First-principles data

compound & symmetry & system & method & core-electron binding energy (CEBE) measured from the VB top [eV] \\
\hline
chalcopyrite BeGeAs2 & - & Be 1s core level & HSE & 111.49 \\
CdInPS & R3m & Cd 3d5/2 core level & HSE & 402.00 \\